cubic BP, H substituting for P, q = +2, H relaxed off-site, no electron–phonon scattering / r2SCAN + T-matrix and Boltzmann transport (remark: this method missed its lab check on dopants that give free carriers; rough, as it's largely extrapolated to long waves) / lattice part of the thermal conductivity at room temperature with 1 × 10²¹ defects per cm³ 42.0 W/m·K
ferroelectric Pca2_1 ZrO2(001) film sandwiched between W(110) electrodes under short-circuit conditions, single-domain, abrupt, 8 cation planes, bcc W strained to the film, polarization zero at cubic fluorite, top interface: 1/2 O out and 1/2 F in per outermost cation, polarization pointing at the top interface / RPBE on r2SCAN+rVV10 geometries (remark: not checked against measurements) / normal component of the electric field within the film (negative if directed against the polarisation) -0.1 MV/cm
Ni2Si in Pnma, S migration by the interstitial mechanism / PBEsol on rescaled r2SCAN geometries (remark: not checked against measurements; the small cell strains the interstitial, raising its energy; the small cell strains the saddle, raising its energy; an unconverged hop may be higher) / energy barrier to diffusion parallel to the (001) plane uncorrected for zero-point vibrations 0.50 eV / activation energy for migration in the (001) plane including r2SCAN zero-point energy 0.48 eV
surface reaction CH3OH_ads → CH3_ads + OH_ads on Ir(111) with a Cl precoverage of 7.8 × 10¹⁴ atoms/cm², periodic surface cell of 1.03 square nanometres / harmonic transition-state theory on r2SCAN+rVV10//rev-vdW-DF2 (remark: the same calculation in rev-vdW-DF2 missed its lab check on clean surfaces' barriers; the search may have missed a lower arrangement of the layer; a lower path, on which other bonds change too, may exist) / log10 of the reactive uptake coefficient at 300 °C, excluding site blocking by the layer -22.2
bare Cu(111), C atom (bonded to 2 H, C and S; one of 2 alike) of intact adsorbed Et2S, coverage 1.14 per nm² / PBEsol ΔSCF on r2SCAN+rVV10 geometries (remark: its lab check passed, but had no case like this) / C 1s binding energy (referenced to the Fermi level, calibrated to one measured line) 285.38 eV
reaction 5 TiCl4(g) + 16 Si2Cl6(g) → Ti5Si3(s) + 29 SiCl4(g) / RPBE//rev-vdW-DF2 (remark: this method missed its lab check, putting depositions too far uphill) / electronic contribution to the reaction energy 1.73 eV / free energy of reaction, ΔGr, at 200 °C and a partial pressure of 1 bar for each gas -2.02 eV / free energy of reaction, ΔGr, at 300 °C and a partial pressure of 1 bar for each gas -2.68 eV / free energy of reaction, ΔGr, at 400 °C and a partial pressure of 1 bar for each gas -3.30 eV
hydrogen interstitial near the interface between orthorhombic HfO2(100) and amorphous SiO2, 0.7 Å into the amorphous SiO2 from interface 1, bonded to 1 O at charge +1, bonded to 1 Si at charge -1, Fermi level at the VBM of orthorhombic HfO2, against H2 molecules / r²SCAN (remark: one site in one model; not checked against measurements) / formation energy of the defect with charge q = +1 -3.00 eV / formation energy of the defect with charge q = -1 3.40 eV
reaction Zr(C2H4)Cp2Cl* → ZrCp2Cl* + C2H4* on Al-terminated D023-ZrAl3(110) / rev-vdW-DF2 (remark: this method puts whole depositions too far uphill) / surface reaction energy ΔE, each adsorbate in its own cell -0.50 eV
ZnO (space group P6_3mc) doped with 5.9×10²⁰ cm⁻³ of Lu replacing 1.39% of the Zn atoms, non-SOC calculation, ordered array of neutral impurities, host at its undoped r2SCAN lattice constants / TASK on r2SCAN geometries (remark: not checked against measurements) / doping-induced shift of the lowest sublevel of the split valence band edge -0.272 eV / lowest-sublevel spectral weight of the split valence band edge Ev 11 % / doping-induced shift of the second-lowest sublevel of the split valence band edge 0.018 eV / spectral weight of the second-lowest VBM-derived level 85 %
zinc blende ZnS, Y substituting for Zn / DD-RSH-CAM (remark: this method missed its lab check) / highest stable charge q 1 e
hydroxylated (111) surface of MgO bearing 13.1 bridging OH groups per nm², following replacement of 1.1 of these groups per nm² with fluorine, in-plane supercell area: 0.92 nm2 / r2SCAN+rVV10 / average Bader charge, before surface modification, on surface Mg atoms that receive 1 added F 1.75 e / q_Mg from Bader analysis, averaged over surface Mg with 1 bonded added F, after modification 1.75 e / pre-modification average Mg–O back-bond distance (bonds that remain unbroken) at surface Mg sites that bind 1 added F 2.068 angstrom / average length of the unbroken Mg–O back bonds after surface modification, for surface Mg atoms with 1 added F attached 2.058 angstrom
a-HfO2 on a-InGa3Zn2O8, interstitial H (charge +1; 0.9 Å into the amorphous InGa3Zn2O8 from the interface; nearest its centre are H at 0.0 Å, O at 1.0 Å and O at 1.6 Å) in a stack / PBEsol on HSE06 geometries (remark: atoms' shifts narrowly missed their lab check; one small model of the interface) / defect-induced initial-state ΔEB(O 1s) for one atom at a distance of 3.3 Å from the defect center 0.24 eV / defect-induced initial-state ΔEB(Zn 2p) for one atom at a distance of 3.4 Å from the defect center 0.16 eV / initial-state O 1s BE shift due to the defect for the atom with the lower of 2 distinct values 3.6 Å from its center 0.10 eV / defect-induced ΔEB(O 1s) (initial state, one atom 3.6 Å from the defect center, higher of 2 distinct values there) 0.24 eV
4H-SiC in P63mc, Sc substituting for Si next to vanadium substituting for Si, 4H polytype, charge -1, spin 1/2, on the quasi-cubic site of Si and the quasi-cubic site of Si, about C1 symmetry, nucleus: Sc with 4 C at 2.10 to 2.14 Å, part of the defect, 3.09 Å from the atom with the most spin / r2SCAN on HSE06 geometries / atomic spin population (Voronoi partitioning) -0.007 electrons
A-La2O3, F substituting for O next to Zr substituting for La, ground-state structure at each charge state q / HSE06 (remark: the supercell may bias an open shell's anisotropy; not checked against measurements) / lowest eigenvalue of the elastic dipole tensor in charge state +1, with the Fermi level at the VBM (positive for lattice expansion) -4.3 eV / median eigenvalue of Pij for q = +1 and EF = Ev (positive = lattice expansion) -0.6 eV / largest principal value of the elastic dipole tensor in charge state +1 with the Fermi level at the VBM (positive for lattice expansion) 1.0 eV
the reaction SiHCl3* → SiHCl2* + Cl* on Si-terminated CoSi2(111) precovered with 9.0 Cl per nm², 1.12 nm² cell / RPBE//rev-vdW-DF2 (remark: the surface itself rearranges; the layer rearranges into a higher form than its reference, and a lower one may exist; the barrier may be too high, as the path starts above the reactants' lowest state; the saddle has no imaginary mode on a rigid slab; may include a further rebuilding of the surface; the saddle is mainly another motion than the bond's breaking) / Ea of the reverse step, with the products adsorbed apart as the reference 1.43 eV
Si(100)-2×1 fully covered by Cl-Si-Si-Cl dimers, one impact of a neutral 50 eV Ar atom, incident at 30° from the normal, on a line that passes 1.19 Å from Cl 1.9 Å above the top and 1.03 Å from Si 1.2 Å below the top, slab at 0 K, depths below the host's highest atom, negative above it / r2SCAN molecular dynamics (remark: one trajectory, not a mean) / distance from the projectile to the nearest atom at 23.1 fs 1.80 angstrom / distance from the projectile to the nearest atom at 28.3 fs 2.32 angstrom / distance from the projectile to the nearest atom at 60.5 fs 2.07 angstrom / distance from the projectile to the nearest atom at 132.5 fs 2.60 angstrom / distance from the projectile to the nearest atom at 211.2 fs 3.04 angstrom / distance from the projectile to the nearest atom at 298 fs 4.18 angstrom